DFT results

crystal  case  functional  remark  result
amorphous Ga2O3 (a-Ga2O3)  O atom (bonded to 3 Ga; 3.46 Å from the defect) at an O vacancy holding one H (charge -1; as H on metal; the missing O was bonded to 3 Ga; nearest metals Ga at 1.4 Å, Ga at 1.5 Å, Ga at 2.6 Å, Ga at 2.8 Å and Ga at 3.4 Å)  HSE06 on r2SCAN geometries  such values missed their lab check; a learned potential made the glass; the structure isn't a minimum in HSE06; metals trap two of the electrons  electric quadrupole coupling constant C_Q of the O-17 nucleus 6.66 MHz
amorphous SiO2 surface carrying 4.1 × 10¹⁴ OH/cm²  band of the bend of OH bonded to Si (mixed with the motion of the slab's own bonds; Si-O stretch of OH bonded to Si; one mode per cell) at the reacting site before the step O-H* + SiMe3(OEt) → O-SiMe3* + EtOH, 1.5 nm² cell  GGA-PBEsol  not checked against measurements; one small patch, and a learned potential made the glass; less sure, as it couples to atoms that were held; rough, from few k-points  infrared intensity per cell, sum of the two in-plane polarizations 360 km/mol
GaP (F-43m) with Si on 6.25% of the Ga sites (1.5×10²¹ cm⁻³)  periodic array of neutral dopants, at the undoped r2SCAN lattice, no spin-orbit coupling  r²SCAN  not checked against measurements  EF − EC (rigid-band approximation, undoped host at the same electron concentration) 0.309 eV; electronic density of states at EF from the undoped band structure, rigidly filled with the same number of conduction electrons 9.7e+21 per eV per cm³
amorphous indium zinc oxide with an atomic In:Zn ratio of 1:2  O atom (bonded to 2 In and 2 Zn; 3.26 Å from the defect) at an O vacancy (charge 0; the missing O was bonded to 5 Zn; nearest metals Zn at 1.7 Å, Zn at 1.8 Å, Zn at 2.0 Å, Zn at 2.1 Å and Zn at 2.5 Å)  r²SCAN  such values missed their lab check; a learned potential made the glass; it may ionize in a larger cell  electric quadrupole coupling constant C_Q of the O-17 nucleus -2.20 MHz; ηQ 0.81
OH adsorbed on Mo(110) precovered with 1.1 PhMe per nm²  1.75 nm² cell  rev-vdW-DF2  -  smallest bond length between O of the adsorbate and Mo of the surface 2.14 Å; intramolecular O–H bond length of the adsorbed species 0.97 Å
reaction IrCp(CO)2* → Ir(cyclo[CCHCHCHCH])(CO)2* + H* on Ir(211) precovered with 1.6 (Cp) per nm²  1.82 nm² cell  optB88-vdW//rev-vdW-DF2  the same calculation in rev-vdW-DF2 missed its lab check on clean surfaces' barriers  reaction barrier measured from the adsorbed reactant 0.60 eV; transition-state energy relative to the gas-phase reactant -4.00 eV; coverage-induced shift of the transition-state energy from its clean-surface value, both relative to the gas phase 0.03 eV
amorphous indium gallium oxide with an atomic In:Ga ratio of 2:1  O atom (neighbours Ga at 1.88 Å (which has 4 O), In at 2.18 Å (5 O), In at 2.19 Å (6 O), In at 2.22 Å (5 O); 3.11 Å from the defect) at interstitial H (charge -1; as H on metal; nearest metals In at 1.9 Å, In at 2.3 Å, Ga at 3.0 Å, Ga at 3.1 Å and In at 3.2 Å)  r²SCAN  such values missed their lab check; a learned potential made the glass; usually not the lowest form at this charge  electric quadrupole coupling constant C_Q of the O-17 nucleus -2.35 MHz; ηQ 0.73
amorphous gallium zinc oxide with an atomic Ga:Zn ratio of 1:2  Zn atom (bonded to 4 O at 1.95 to 2.04 Å), defect-free, quenched sample 7  LAK on r2SCAN geometries  such values missed their lab check; a learned potential made the glass  C_Q (e²qQ/h) of ⁶⁷Zn 20.3 MHz